## manganese rhodium silicide (MnRhSi) (Pnma), (101) slab
DFT (r2SCAN) results
surface energy: 1.73 J/m2

## lanthanum yttrium titanium oxide (LaYTiO5) (P2_1/c)
DFT (r2SCAN) results
density: 5.20 g/cm³
energy above competing phases: 4 meV/atom
cohesive energy: 7.08 eV/atom

## O2SiZn (P1)
DFT (r2SCAN) results
magnetic moment: 0.00 μB/atom

## GaN5NaScZr2 (R3m)
hybrid DFT (HSE06) results
computed least direct gap: 2.13 eV
computed band gap with spin-orbit coupling: 1.28 eV

## Cr2Mn (P-3m1)
r²SCAN+rVV10 results
magnetic moment: 0.00 μB/atom

## TiGe2O6 (C2/c)
DFT (r2SCAN) results
computed band gap: 3.81 eV

## nickel gold telluride (NiAuTe) (Cc)
r²SCAN+rVV10 results
formation energy: -0.10 eV/atom

## Br6CdCl2Cs6 (Fm-3m)
hybrid DFT (HSE06) results
computed band gap: 4.56 eV